Simulation summary

KNa₂IrCl₆ (R3) | r2SCAN+rVV10 shifted to the HSE06 gap | n(0) 1.76 | ε∞ 3.08 | optical constant n at 589 nm 1.79 | Δn(λ → ∞) 0.007 | Δn(589 nm) 0.009 | νd 30
Ca₃BiP (Pnma) | r2SCAN+rVV10 shifted to the HSE06 gap | n(0) 3.00 | ε∞ 8.97 | optical constant n at 589 nm 3.99 | Δn(λ → ∞) 0.075 | Δn(589 nm) 0.158 | direct absorption onset at α = 1 μm⁻¹ 1.58 eV